First-principles data

LaY23UMo3O48 (P1, #1) by r²SCAN → density 5.53 g/cm^3, cohesive energy per atom 6.99 eV/atom
γ-magnesium silver antimonide by r2SCAN+rVV10 → density 6.19 g/cm^3, energy relative to competing phases 20 meV atom⁻¹, cohesive energy per atom 2.85 eV/atom, total DOS at the Fermi energy 0.12 per eV per atom
2H-TaSe2 (P63/mmc) by vdW-DF-cx → density 8.62 g/cm^3, energy relative to competing phases 7 meV atom⁻¹, total DOS at the Fermi energy 0.93 per eV per atom; vs experimental value: density = 8.66 g/cm³ (2H)
Ag3GeTe4 (I-42m, #121) by r2SCAN+rVV10 → density 6.17 g/cm^3, energy relative to competing phases 26 meV atom⁻¹, cohesive energy per atom 2.99 eV/atom, total DOS at the Fermi energy 0.59 per eV per atom
Bi2Sn5O13 (P-1, #2) by r2SCAN+rVV10 → density 7.28 g/cm^3, energy relative to competing phases 94 meV atom⁻¹, cohesive energy per atom 4.66 eV/atom
ScAu2In (P2/m, #10) by r²SCAN → density 11.60 g/cm^3, cohesive energy per atom 3.94 eV/atom, total DOS at the Fermi energy 0.356 per eV per atom
Li2Y14SnSi15 (Pmm2, #25) by r²SCAN → density 4.27 g/cm^3, energy relative to competing phases 43 meV atom⁻¹, cohesive energy per atom 4.98 eV/atom, total DOS at the Fermi energy 0.45 per eV per atom
BaYAuTe3 (Cmcm, #63) by r2SCAN+rVV10 → density 7.06 g/cm^3, energy relative to competing phases -9 meV atom⁻¹, cohesive energy per atom 4.44 eV/atom